Simulation summary

Ag4Sr3Ba (Pm, no. 6) by DFT-r2SCAN -> density of states at the Fermi level 0.56 per eV per atom